compound & space group & case & theory & remark & result \\
\hline
δ-AuSn & P63/mmc & Ti substituting for Sn, 25% Ti & DFT (PBEsol) & - & average DOS within approximately ±0.4 eV of the Fermi level 0.590 states/eV per atom \\
GeSi6Sn5 & Cm & Bi at the Sn position (site 3 of 5), 1 in 15 & r2SCAN+SOC & - & average DOS within approximately ±0.4 eV of the Fermi level 0.155 states/eV per atom \\
MoTe8VW2 & Pmm2 & - & r2SCAN+rVV10 & - & average DOS within approximately ±0.4 eV of the Fermi level 0.323 states/eV per atom; DOS spin polarization near EF -16.58 %; maximum site-projected spin moment 1.238 μB \\
AsSe4Ti & P2/m & - & HSE06+D3(BJ) & - & average DOS within approximately ±0.4 eV of the Fermi level 0.294 states/eV per atom \\
InPSr & P4/nmm & - & optB86b-vdW & - & average DOS within approximately ±0.4 eV of the Fermi level 0.302 states/eV per atom \\
Al2GaY8 & P-1 & - & mBEEF & - & average DOS within approximately ±0.4 eV of the Fermi level 0.957 states/eV per atom \\
Cu2YZn & Pnma & neutral Cu-site vacancy (9-fold site), 32-atom cell & DFT (LDA) & - & average DOS within approximately ±0.4 eV of the Fermi level 0.546 states/eV per atom \\
Au5Ca4Si3 & Cm & - & HLE17 & - & average DOS within approximately ±0.4 eV of the Fermi level 0.311 states/eV per atom \\
Rh5Si3 & Pbam & - & optB88-vdW & - & average DOS within approximately ±0.4 eV of the Fermi level 0.474 states/eV per atom \\
Ag2CoCu & Pmm2 & - & DFT (r2SCAN) & doubtful: the cells may be in different spin or electronic states, so their differences needn't come from the stated change & average DOS within approximately ±0.4 eV of the Fermi level 0.461 states/eV per atom; DOS spin polarization near EF -37.64 % \\
C2Hf5Ta & P3m1 & N at the C position (next to 3 Hf and 3 Ta), 12.5% N & DFT (r2SCAN) & - & average DOS within approximately ±0.4 eV of the Fermi level 0.707 states/eV per atom \\
In3Ir2Sc3 & P-62m & - & AM05 & - & average DOS within approximately ±0.4 eV of the Fermi level 0.610 states/eV per atom \\